Computed values

crystal; space group; system; method; remark; average electron effective mass [mₑ]
CdHgMg₂Se₄; #25; -; r²SCAN; -; 0.14
MgI₂O₆; #4; +2.25% shear strain between [010] and [001]; GGA-PBE; doubtful: the k-points may have missed a band edge, or a crossing of bands; 2.48
ordered Hf₀.₅Zr₀.₅O₂; #166; at 1.5 GPa; SCAN; -; 0.92
wurtzite aluminum nitride; -; -0.5% uniaxial strain along [0001]; GGA-PBE; -; 0.30